Simulation summary

Compound; Symmetry; Case; Method; Remark; Work function [eV]
Al3CoNiRh; P3m1; (11-20) surface, 8.2 Å thick film; r2SCAN; doubtful; 4.86
C3Hf3N2Nb2; -; (110)-oriented film, approximately 9 Å thick, indexed in the ordered unit cell, with Ge on the outermost C sites; PBEsol; -; 4.51
Ir3LaMg3Y2; Amm2; (010) surface, 12.5 Å thick film; mBEEF; -; 3.09
InMg2SnSr; I4mm; (100) surface, 7.0 Å thick film; HISS; -; 3.57
BaBi3; Pm-3m; (111) surface, 11.7 Å thick film; PBEsol; -; 3.29
MoTaW2; Imm2; (010) surface, 4.5 Å thick film; PBEsol; -; 4.60
BW; -; (100)-oriented film, thickness ≈ 10 Å, Fe substituted for the outermost W; PBEsol; -; 4.63
Co3FeGa2; P4/mmm; (101) surface, 5.4 Å thick film; PBEsol; -; 4.29
NbMo2S2Se4; Cm; sheet, 1 layer; HSE06+D3(BJ); -; 5.70
GaRhZn2; P63/mmc; (0001) surface, 11.9 Å thick film; r2SCAN+D3(BJ); doubtful; 4.23
CrAg8; I4/mmm; (001) surface, 6.1 Å film; PBEsol; -; 4.39
LaPd2Sn2; C2/m; (010) surface, 10.2 Å thick film; r2SCAN+SOC; -; 3.86
NaRhSe2; R-3m; (11-20) surface, 5.7 Å thick film; LDA; -; 4.43
MoRh2; Pnma; (100) surface, 9.4 Å thick film; LDA; -; 4.79
BaSn3; P63/mmc; (0001) surface, 8.1 Å thick film; PBEsol; -; 3.57
Sn6AsTe3S2; C2/m; (010) surface, 12.7 Å film; r2SCAN+SOC; -; 4.63